Simulation summary

When C8H10N2 (P21/c) is calculated with rVV10, the hole mass (harmonic mean over directions) is 1.664 m_e.